Computed values

| Crystal | Space group | System | Functional | Result | measured |
|---|---|---|---|---|---|
| LiCu3TiTe4 | P-43m | - | r2SCAN+rVV10 | heat of formation -0.51 eV/atom | - |
| monoclinic Ho4Te3S4 | C2/m, monoclinic | - | r2SCAN+rVV10 | incompressibility 59 GPa | - |
| ZrSnS3 | Pnma | - | DFT-r2SCAN | heat of formation -1.29 eV/atom | - |
| cubic GaSc3O6 | Ia-3, cubic | non-spin-polarized | DFT-r2SCAN | mass density 4.38 g/cm³; cohesive energy 6.57 eV/atom | - |
| monoclinic Ag4TeO5 | C2/c, monoclinic | - | an optimally tuned hybrid with spin-orbit coupling | theoretical energy band gap 1.91 eV | - |
| K2MoO4 | C2/m | - | DFT-HSE06 | net magnetization 0.00 μ_B/atom | - |
| monoclinic HfNa2Se3 | C2/m, monoclinic | neutral selenium vacancy (V_Se) | r2SCAN+rVV10 | vacancy-induced change in total magnetic moment 0.00 μB | - |
| NaCl-type InP | - | (110)-oriented surface | DFT-r2SCAN | work function φ 4.56 eV | InP (F-43m): work function = 4.45 eV (single crystal, (110) face, n-type surface) |
| orthorhombic Al10Zr40C20N | Amm2, orthorhombic | non-spin-polarized | DFT-r2SCAN | mass density 5.87 g/cm³; cohesive energy 6.67 eV/atom; D(EF) 0.46 per eV per atom | - |
| Sc5SiTe5 | C2/m | - | r2SCAN+rVV10 | incompressibility 60 GPa | - |
| rhombohedral Pd2Ca3 | R-3, rhombohedral | - | DFT-r2SCAN | cell volume per atom 25.9 Å³ per atom | - |
| orthorhombic Ga5Y3 | Pnma, orthorhombic | - | r2SCAN+rVV10 | heat of formation -0.76 eV/atom | - |
| monoclinic ordered Zn2Ta1.75Nb0.25O7 | Cm, monoclinic | - | r2SCANh | theoretical energy band gap 4.77 eV | - |
| tetragonal ordered PbZr0.5Ti0.5O3 | I4mm, tetragonal | antimony on the titanium site (Sb_Ti) | the study of a defect (r2SCAN, against HSE06's band edges) | defect formation energy for a midgap Fermi level, minimized over the allowed atomic chemical potentials -0.46 eV | - |
| monoclinic K6Si2O7 | P21/c, monoclinic | - | G0W0 from r2SCAN | one-shot GW band gap 6.83 eV | - |
| eta-Hf3N2 | - | - | DFT-r2SCAN | mass density 13.50 g/cm³; energy above the convex hull of competing phases -19 meV atom⁻¹; cohesive energy 7.34 eV/atom; D(EF) 0.25 per eV per atom | - |
| tetragonal SnBeP2 | I-42d, tetragonal | wavelength: 450, thickness: 1000, diameter: 30, bias: 2, gap: HSE06, bands: semilocal | a photodiode's simulation (drift-diffusion, with HSE06's gap and AMSET on r2SCAN's bands) | photodiode 3 dB bandwidth 24.21 GHz; QE (λ = 450 nm) 99 %; bandwidth-efficiency product (BEP) 24.03 GHz; saturation photocurrent density 2482.3 A/cm² | - |
| monoclinic ZrCu2Sr2Se5 | C2/m, monoclinic | - | r2SCAN+rVV10 | lowest formation energy of an AB + BA antisite defect pair 1.13 eV | - |
| hexagonal CrMoP2 | P63/mmc, hexagonal | - | DFT-r2SCAN | mass density 6.07 g/cm³; energy above the convex hull of competing phases 14 meV atom⁻¹; cohesive energy 4.60 eV/atom; D(EF) 0.31 per eV per atom | - |
| monoclinic Al4InAgSe8 | C2, monoclinic | - | DFT-r2SCAN | net magnetization 0.00 μ_B/atom | - |
| hexagonal SnBaSi3O9 | P-6c2, hexagonal | - | DD-r2SCANH with spin-orbit coupling | theoretical energy band gap 7.96 eV | - |
| Cs12Hg11CdSb12Se36 | Cm | - | HSEsol | theoretical energy band gap 1.60 eV | - |
| Zr5C3As2 | R-3m | - | DFT-r2SCAN | incompressibility 180 GPa | - |
| tetragonal Sc2GeS | I41/amd, tetragonal | - | DFT-r2SCAN | mass density 4.16 g/cm³; energy above the convex hull of competing phases 3 meV atom⁻¹; cohesive energy 5.25 eV/atom; D(EF) 0.15 per eV per atom | - |